Computed values

| Crystal | Space group | System | Functional | Remark | Result |
|---|---|---|---|---|---|
| tetragonal ordered CsCaP0.5As0.5 | P4mm | - | r²SCAN | doubtful | directionally averaged hole effective mass (harmonic mean) 1.204 m_0 |
| WMo3S6Se2 | Imm2 | +3.6% shear strain between [001] and [100] | r2SCAN+D3(BJ) | - | directionally averaged hole effective mass (harmonic mean) 0.758 m_0; energy difference ΔE with respect to the unstrained lattice 6.377 meV/atom; shear stress σs 3.057 GPa |
| monoclinic ZnSiPAs | Cc | - | GGA-PBEsol | - | directionally averaged hole effective mass (harmonic mean) 0.209 m_0; GH 49.53 GPa; E_VRH 124.1 GPa; VRH Poisson's ratio 0.253; polycrystalline longitudinal elastic wave velocity vl 6.016 km/s |
| monoclinic CH3BCl5NSi | P2_1/m | - | LDA | doubtful | directionally averaged hole effective mass (harmonic mean) 2.326 m_0 |